Ta₂Se₃ (P2₁/m, #11)
functional: DFT-r2SCAN
pressure shift rate of the highest-frequency vibrational mode: 3.1 cm-1/GPa
Grüneisen parameter of the highest-frequency mode: 0.71
lowest Grüneisen parameter among modes from 50 cm-1 upward: 0.35
incompressibility: 65 GPa

BiNb3O9 (P21/m)
functional: DFT-r2SCAN
remark: has imaginary modes
high-frequency dielectric constant ε∞: 6.30
n: 2.51
birefringence: 0.168
reflectance in the transparent region below the gap: 0.185
electronic polarizability: 25.5 Å³ per formula unit
highest polar LO phonon frequency: 921 cm^-1